## RuIr₂Si₂ [P3̄m1, #164], palladium-on-iridium substitution, 1 in every 12 substituted
PBEsol results
DOS near E_F (about ±0.4 eV): 0.527 states/eV per atom

## NiAl₂ [Fm3̄m, #225]
rSCAN results
DOS near E_F (about ±0.4 eV): 0.434 states/eV per atom

## HfZr₂N [R3̄m, #166], oxygen-on-nitrogen substitution, 1 in every 7 substituted
PBEsol results
DOS near E_F (about ±0.4 eV): 0.955 states/eV per atom

## Fe₃Co₂Pt₃Ni₄ [Pmm2, #25]
GAM results
DOS near E_F (about ±0.4 eV): 0.775 states/eV per atom
DOS spin polarization near E_F: -62.13 %
largest single-site spin moment (m_max): 3.215 Bohr magnetons

## CaRh₂GaGe [I4mm, #107], neutral vacancy on the rhodium sublattice, 25 atoms/cell
r2SCAN results
DOS near E_F (about ±0.4 eV): 0.452 states/eV per atom

## Ti₁₀VSb₅ [C2, #5], neutral vacancy on the antimony sublattice (next to 10 Ti), 32 atoms/cell
PBEsol results
DOS near E_F (about ±0.4 eV): 1.067 states/eV per atom

## Heusler FeCo₂Ge [Fm3̄m, #225], gold-on-germanium substitution, 1 in every 8 substituted
PBEsol results
DOS near E_F (about ±0.4 eV): 0.972 states/eV per atom
DOS spin polarization near E_F: -59.03 %
net μ_spin per cell: 43.05 Bohr magnetons
largest single-site spin moment (m_max): 2.858 Bohr magnetons

## TaPd2 [Immm], V substituting for Pd, 1 in 18
PBEsol results
DOS near E_F (about ±0.4 eV): 0.687 states/eV per atom
DOS spin polarization near E_F: 2.01 %
net μ_spin per cell: 1.61 Bohr magnetons
largest single-site spin moment (m_max): 1.232 Bohr magnetons